Q: What does r²SCAN+rVV10 give for the reaction SiH2Cl2(g) → SiH2Cl* + Cl* (dissociative adsorption) at the two atoms of one dimer (bare Ge and bare Ge) on Cl-terminated Ge(001)-(2×1) except at the reaction site (2.56 nm² cell) (remark: not checked against measurements)?
A: The adsorption energy before reaction (negative if bound) is -0.72 eV and the reaction energy relative to the separated reactants is -1.43 eV.

Task: estimate the r²SCAN+rVV10 result for the reaction GeH4(g) + H* → GeH3* + H2(g) (exchange with a surface group; the molecule's Ge atom gives one of its own H atoms to the leaving group, and takes the surface's) at a surface Si atom at a step's edge on hydrogen-passivated silicon (001) 2×1 surface having SB steps without rebonded edge atoms (4.73 nm² cell) (remark: not checked against measurements).
Answer: adsorption energy before reaction (negative if bound) -0.20 eV, ΔE_rxn from the separated reactants to the separated products -0.14 eV, E(adsorbed products) − E(separated reactants), before desorption -0.17 eV and E_des (product) 0.02 eV

Q: What does rev-vdW-DF2//r²SCAN+rVV10 give for the ligand transfer F* + AlCl(CH3)2 → Cl* + AlF(CH3)2, which hands Cl to a top Ca atom (originally bonded to 7 F) on CaF2(111) (1.52 nm² cell) (remark: not checked against measurements)?
A: The adsorption energy before reaction (negative if bound) is -1.50 eV, the ΔE_rxn (separated reactants → separated products) is -0.35 eV, the energy of the adsorbed products relative to the separated reactants, before desorption is -1.93 eV and the reaction energy of the product desorption step is 1.58 eV.

Task: estimate the ωB97M-V//r²SCAN+rVV10 result for the reaction AsH3(g) + H* → AsH2* + H2(g) (exchange with a surface group; the two bonds swap partners) at a surface Ge atom next to Ge on H-terminated Si(001)-(2×1) (2.36 nm² cell) (remark: not checked against measurements).
Answer: adsorption energy before reaction (negative if bound) -0.24 eV, ΔE_rxn from the separated reactants to the separated products -0.44 eV, E(adsorbed products) − E(separated reactants), before desorption -0.51 eV and E_des (product) 0.07 eV

Q: What does ωB97M-V//r²SCAN+rVV10 give for the ligand transfer O* + BF3 → O-BF2* + F*, which hands F to a top Al atom (originally bonded to 3 O) on bare a-Al2O3 (1.11 nm² cell) (remark: not checked against measurements; one patch of a glass that a learned potential made)?
A: The adsorption energy before reaction (negative if bound) is -1.70 eV and the reaction energy from the separated reactants to the product is -2.34 eV.

Task: estimate the r²SCAN+rVV10 result for the ligand transfer F* + AlCl(CH3)2 → CH3* + AlFCl(CH3), which hands CH3 to a top Hf atom (originally bonded to 6 F) on HfF4 (100) surface (1.52 nm² cell) (remark: not checked against measurements).
Answer: adsorption energy before reaction (negative if bound) -1.85 eV, ΔE_rxn (separated reactants → separated products) 0.34 eV, energy of the adsorbed products relative to the separated reactants, before desorption -1.58 eV and reaction energy of the product desorption step 1.92 eV

Task: estimate the rev-vdW-DF2//r²SCAN+rVV10 result for the reaction O-H* + SiH2(NHtBu)2 → O-SiH2(NHtBu)* + tBuNH2 (first ligand exchange) on amorphous SiO2 with 4.1 OH per nm² (1.45 nm² cell) (remark: not checked against measurements; one patch of a glass that a learned potential made).
Answer: adsorption energy before reaction (negative if bound) -1.16 eV, ΔE_rxn from the separated reactants to the separated products -0.85 eV, energy change from the separated reactants to the separated products, at the energetically preferred site found -1.32 eV, E(adsorbed products) − E(separated reactants), before desorption -1.33 eV and E_des (product) 0.48 eV

Q: What does ωB97M-V//r²SCAN+rVV10 give for the etch step *Hf + *OH + HF(g) → *Hf-F + H2O(g) (HF turning OH into H2O) on hydroxylated monoclinic HfO2 (-111) surface with 2.3 terminal OH/nm² and 2.3 bridging OH/nm² (1.31 nm² cell) (remark: not checked against measurements)?
A: The adsorption energy before reaction (negative if bound) is -0.58 eV, the ΔE_rxn (separated reactants → separated products) is -0.41 eV, the most favorable ΔE_r among the sites examined, with reactants and products both at infinite separation is -0.53 eV and the energy of the adsorbed products relative to the separated reactants, before desorption is -1.57 eV.

Task: estimate the rev-vdW-DF2//r²SCAN+rVV10 result for the reaction NH3(g) → NH2* + H* (dissociative adsorption; NH2 goes to the Si atom and H to the C atom) at two bonded surface atoms (bare Si and bare C) on otherwise H-covered 4H-SiC(11-20) (1.07 nm² cell) (remark: not checked against measurements).
Answer: adsorption energy before reaction (negative if bound) -1.37 eV and reaction energy relative to the separated reactants -3.23 eV

Q: What does HSE06-D3(BJ)//r²SCAN+rVV10 give for the etch step (*N)2(*NH)Si(SH) + H2O(g) → (*N)2Si(OH)(SH)···*NH2 (H2O adding across the Si-N back bond (to *NH)) on β-Si3N4(0001) slab capped with 6.0 NH2/nm² and 6.0 NH/nm² (1.50 nm² cell) (remark: not checked against measurements)?
A: The reactant adsorption energy (negative if bound) is -0.40 eV and the reaction energy from separated reactants to product is 0.80 eV.

Task: estimate the rev-vdW-DF2//r²SCAN+rVV10 result for the reaction RuO4 → RuO3* + O* (dissociative adsorption) on bare Cu(111) (0.88 nm² cell) (remark: not checked against measurements).
Answer: adsorption energy before reaction (negative if bound) -2.58 eV and reaction energy ΔE, separated reactants → product, at the most favorable site found -2.12 eV